Calculated properties

r2SCAN+SOC predicts that NbSnPtTe6 [R3, No. 146] ((0001) in-plane biaxial strain of +2%, no out-of-plane cell relaxation) has a DOS within ~0.2 eV of EF of 0.421 states/eV per atom. PBEsol predicts that Mg2YIn3 [Cmmm, No. 65] has a calculated band gap of 0.00 eV. evGW0@PBEsol gives Ca2HfTiO6 [I4/m] a calculated minimum vertical band gap of 5.374 eV. r²SCAN gives YAu2Zn5 [Immm, No. 71] ((001) plane strained biaxially by -0.75%) a distance from gold to the furthest atom in its first coordination sphere of 2.682 Å and an out-of-plane strain ε⊥ for the (001) orientation of 0.714 %. vdW-DF2 gives Sn4Se5S3 [Pm] an E_form of -0.30 eV/atom. r²SCAN gives V2Rh3Pt [Cmmm, No. 65] (+4.5% shear, axes [010] and [001]) a mean NN distance of 2.594 Å, a shortest center-to-vertex distance in the Pt coordination polyhedron of 2.674 Å and a distance from platinum to the furthest atom in its first coordination sphere of 2.723 Å. GW (G0W0@PBEsol) gives Ga5H9 [I4mm, No. 107] a calculated minimum vertical band gap of 4.447 eV and a 50th-percentile optical transition energy of 7.431 eV. ωB97X predicts that NiZnC4N4 [P42/mcm, No. 132] (at 6 gigapascals) has a calculated minimum vertical band gap of 10.11 eV. LDA predicts that C28H16N2 [C2/c, No. 15] (+2.4% shear, axes [010] and [001]) (remark: doubtful) has an electron effective mass m* of 4.32 mₑ. BLYP predicts that Y5Sn3N8 [R-3m, No. 166] has a DOS within ~0.4 eV of EF of 0.426 states/eV per atom. TM predicts that ZnTiGa2 [P4/mmm, No. 123] has a DOS within ~0.2 eV of EF of 0.267 states/eV per atom and an average Fermi velocity of 7.110 10⁵ m/s. PBEsol predicts that Pb3Hg5Se8 [P3m1, No. 156] has an E_form of -0.22 eV/atom.